First-principles data

Crystal  Symmetry  Method  Remark  Result
CsK(SH)2  Pm  r2SCAN+rVV10  -  energy of formation -0.90 eV per atom
Sn2Ru2Mg  #127  r2SCAN meta-GGA  metallic, and in good metals electrons carry most of the heat  bulk over shear modulus 2.88; longitudinal sound speed 4.98 km/s; transverse sound speed 2.43 km/s; mean sound speed 2.72 km/s; Debye temperature 311 K; minimum lattice thermal conductivity 0.80 W/(m K)
Ag3Br3F  #63  r2SCAN+rVV10  -  field gradient Vzz (F) 10.6 ×10²¹ V/m²; field gradient's asymmetry (F) 0.72
SnNbHfC  #186  r2SCAN meta-GGA  -  plasma frequency 5.00 eV; rms Fermi velocity 5.20 ×10⁵ m/s; resistivity times mean free path 12.8 ×10⁻¹⁶ Ω m²; lowest plasma frequency 3.03 eV; highest plasma frequency 5.74 eV; resistivity times mean free path along best axis 9.78 ×10⁻¹⁶ Ω m²
rubidium chlorochromate (RbCrO3Cl)  #14  r2SCAN meta-GGA  -  distance to the next valence band 0.00 eV
CuPd4Mg  #12  r2SCAN meta-GGA  -  mean Bader charge (Mg) 1.60 e; mean Bader charge (Pd) -0.44 e; mean Bader charge (Cu) 0.15 e
FeMnTiGe  #216  r2SCAN meta-GGA  -  permittivity at 633 nm (ε1) 6.9; permittivity at 633 nm (ε2) 28
Co5Mn  #123  r2SCAN meta-GGA  -  interband ε2 (0.5 eV) 66; interband ε2 (0.75 eV) 36; interband ε2 (1 eV) 23; interband ε2 (1.25 eV) 18; interband ε2 (1.5 eV) 19; interband ε2 (2 eV) 18
SrRbCs2Br5  #71  r2SCAN+rVV10  -  mean Bader basin volume (Cs) 40.0 Å³; mean Bader basin volume (Rb) 35.2 Å³; mean Bader basin volume (Sr) 18.2 Å³; mean Bader basin volume (Br) 46.4 Å³
MoZr2CeO8  #65  r2SCAN+U  -  electrons per atom (filled shells, Ce 5d) 1.4; band centre from the valence band top (filled shells, Ce 5d) -4.27 eV; electrons per atom (filled shells, Ce 4f) 0.9; band centre from the valence band top (filled shells, Ce 4f) -2.42 eV; electrons per atom (filled shells, Zr 4d) 1.7; band centre from the valence band top (filled shells, Zr 4d) -4.33 eV
InAuPdBa  #160  r2SCAN meta-GGA  -  mean Bader basin volume (Ba) 28.9 Å³; mean Bader basin volume (Pd) 25.5 Å³; mean Bader basin volume (Au) 29.3 Å³; mean Bader basin volume (In) 23.9 Å³
GaTi4Sb  #124  r2SCAN meta-GGA  -  elastic constant (C11) 185 GPa; elastic constant (C12) 86.0 GPa; elastic constant (C13) 62.0 GPa; elastic constant (C33) 203 GPa; elastic constant (C44) 88.4 GPa; elastic constant (C66) 53.9 GPa
RuCsH2Cl8  #12  r2SCAN+rVV10  -  distance to the next valence band of its spin 0.06 eV
V3SeI3Br4  #1  r2SCAN+U+rVV10  -  mean Bader charge (V) 1.49 e; mean Bader charge (Se) -0.83 e; mean Bader charge (I) -0.43 e; mean Bader charge (Br) -0.59 e
TaZrC2  #166  r2SCAN meta-GGA  metallic, and in good metals electrons carry most of the heat  electronic thermal conductivity by Wiedemann Franz at 300 K 42 W/(m K); bulk over shear modulus 1.36; longitudinal sound speed 7.40 km/s; transverse sound speed 4.51 km/s; mean sound speed 4.98 km/s; Debye temperature 648 K; minimum lattice thermal conductivity 1.7 W/(m K)
POCl3  #62  r2SCAN+rVV10  -  hole mass (along b) 2.7 m_e; hole mass (along a) 3.5 m_e; hole mass (along c) 13 m_e
FeMoP  #11  r2SCAN meta-GGA  -  volume 12.1 Å³ per atom
TiBa2S4  #139  r2SCAN+rVV10  -  mean electron mass 0.24 electron masses
CaBi2Ta2O9  Cmc21  r2SCAN meta-GGA  -  elastic constant (C11) 139 GPa; elastic constant (C12) 48.3 GPa; elastic constant (C13) 24.5 GPa; elastic constant (C22) 208 GPa; elastic constant (C23) 41.2 GPa; elastic constant (C33) 187 GPa
Nb14WGe  Cmmm  r2SCAN meta-GGA  -  mean Bader basin volume (Nb) 17.3 Å³; mean Bader basin volume (W) 20.6 Å³; mean Bader basin volume (Ge) 19.5 Å³
Bi2InBa  #123  r2SCAN+rVV10  -  states at the Fermi level per eV per atom of its element (Ba 5d) 0.26; states at the Fermi level per eV per atom of its element (In 5s) 0.094; states at the Fermi level per eV per atom of its element (In 5p) 0.22; states at the Fermi level per eV per atom of its element (Bi 6s) 0.027; states at the Fermi level per eV per atom of its element (Bi 6p) 0.48
Sr2AgZn2  C2/m  r2SCAN meta-GGA  -  daylight through a 10 nm film 44 %; width of hyperbolic range 0.00 eV; mean interband ε2 from 800 to 2500 nm 38
CeZn2Al2  I4/mmm  r2SCAN meta-GGA  -  largest spin moment within a sphere 0.95 μB
Zn4ScCa3  #123  r2SCAN meta-GGA  -  plasma frequency 4.42 eV; rms Fermi velocity 5.37 ×10⁵ m/s; resistivity times mean free path 14.3 ×10⁻¹⁶ Ω m²; lowest plasma frequency 2.92 eV; highest plasma frequency 5.00 eV; resistivity times mean free path along best axis 11.6 ×10⁻¹⁶ Ω m²